First-principles data

According to PBEsol, LaScS2 in R3m, rhombohedral (on the lattice of LaYS2) has a density of states within about 0.2 eV of the Fermi level of 0.385 states/eV per atom, a Drude plasma energy (mean over directions) of 2.408 eV, a Drude plasma energy (in the basal plane) of 2.663 eV, a Drude plasma energy (along c) of 1.793 eV, a resistivity times mean free path, ρλ (mean over directions) of 35.65 10⁻¹⁶ Ω m² and a resistivity times mean free path, ρλ (in the basal plane) of 30.40 10⁻¹⁶ Ω m².
At the PBEsol level, In5Al2As5P2 in R3m shows an elastic Debye temperature of 282.6 K.
According to PBEsol, BaAl in Cmcm, orthorhombic has a density of states within about 0.2 eV of the Fermi level of 1.253 states/eV per atom and a mean Fermi velocity of 2.622 10⁵ m/s.
At the PBEsol level, KMgBiCl6 in P312, trigonal shows a bulk modulus of 15 GPa.
At the HSE06 level, BaCaCdSe3 in Cmcm shows a calculated smallest direct gap of 2.746 eV.
At the r2SCAN level, Cu2HgGeS2Te2 in Fmm2 (+1.6% biaxial strain in the (010) plane) (remark: without LO-TO splitting) shows a highest zone-center phonon frequency of 299 cm⁻¹.
At the WC+SOC level, Ba2Rh in Fm-3m (on the lattice of Sr2Rh) shows a density of states within about 0.2 eV of the Fermi level of 0.719 states/eV per atom and a mean Fermi velocity of 4.511 10⁵ m/s.
According to PBEsol, MgGe2S2Se in Immm, orthorhombic (remark: without LO-TO splitting) has a highest zone-center phonon frequency of 241 cm⁻¹.
At the HSE06 level, SrCaMn4Ge4 in Cmmm, orthorhombic shows a density of states within about 0.2 eV of the Fermi level of 0.293 states/eV per atom, a spin polarisation near the Fermi level of -34.03 % and a largest spin moment on one atom of 4.315 μB.
At the r2SCAN level, CsAuCdSe2 in Cmme (-1.5% biaxial strain in the (001) plane) (remark: without LO-TO splitting) shows a highest zone-center phonon frequency of 228 cm⁻¹.
According to HLE17, Fe2PtPd in P4/mmm has a density of states within about 0.2 eV of the Fermi level of 0.774 states/eV per atom, a mean Fermi velocity of 3.950 10⁵ m/s, a spin polarisation near the Fermi level of -72.79 % and a largest spin moment on one atom of 3.145 μB.
At the r2SCAN level, LaAuS2 in Pmma, orthorhombic (remark: without LO-TO splitting) shows a highest zone-center phonon frequency of 336 cm⁻¹.
At the r2SCAN+D3(BJ)+SOC level, stannite-type Cu2CdSnSe4 shows a formation energy of -0.43 eV per atom.
At the PBEsol level, BaCo2Sb2 in Fmmm, orthorhombic shows a calculated band gap of 0.00 eV.
At the HSE12s+SOC level, Ca3Hg2P4 in C2/m, monoclinic (on the lattice of Ca3Zn2P4) shows a calculated band gap of 0.00 eV.
According to WC, Cs2AuH in R-3m, rhombohedral has a volume of 36.2 Å³ per atom.
At the r2SCAN level, SrMgTl2 in Fm-3m, cubic shows a formation energy of -0.33 eV per atom.
At the r2SCAN level, Mg2Hg4STe5 in P3m1, trigonal shows a lowest optical phonon at the zone centre (negative if imaginary) of 14.53 cm⁻¹.
At the LC-ωPBE level, Na3RbAg2Bi2 in Pm, monoclinic shows an elastic Debye temperature of 145.7 K.
According to PBEsol, BiGaF6 in R-3, rhombohedral has a calculated band gap of 4.76 eV.
According to r2SCAN, Lu2ScInGaN5 in Imm2, orthorhombic has a mean electron effective mass of 0.73 electron masses.
At the r2SCAN level, YLuO2H2 in P-4m2, tetragonal shows a static dielectric constant of 15.0.
At the PBEsol level, Ba3MgZn2Cu6 in C2/m, monoclinic (remark: doubtful) shows a density of states within about 0.4 eV of the Fermi level of 0.515 states/eV per atom.
At the LDA level, RhNiCu2 in Pmm2, orthorhombic (remark: doubtful) shows a formation energy of 0.07 eV per atom.
According to r2SCAN, La3SbBiAs in C2/c (at 2 GPa) has a longest distance from Bi to its first shell of neighbours of 3.314 Å and a change in volume of -3.242 %.
At the HSE06+D3(BJ) level, VZr2Se5S in Cm, monoclinic shows a net magnetic moment of 0.11 μB per atom.
According to PBEsol, BePbS2 in C2/m, monoclinic has a density of 5.682 g/cm³, a mean distance to the nearest neighbour of 2.261 Å, a lattice constant a of 17.43 Å, a lattice constant b of 3.597 Å, a lattice constant c of 8.177 Å and a β of the conventional cell of 106.5 °.
At the r2SCAN level, AgAlTeSe in I2_12_12_1, orthorhombic shows a static dielectric constant of 9.2.
According to PET-MAD-S 1.6+D3(BJ) (machine-learned potential), InSiS3 in P-31m (-0.5% biaxial strain in the (0001) plane) has a volume of 21.4 Å³ per atom.
According to PBEsol+SOC, FePtNi in I4mm, tetragonal has a net magnetic moment of 1.25 μB per atom.
According to PBEsol, wurtzite HgTe in P63mc has a lowest optical phonon at the zone centre (negative if imaginary) of 18.37 cm⁻¹ and a lattice thermal conductivity along the c axis at 300 K of 1.770 W/(m K). Measurements on HgTe (F-43m) find a thermal conductivity of 0.02 W/(cm K).
According to rev-vdW-DF2, In2Se2S in Cm, monoclinic has a volume of 26.9 Å³ per atom.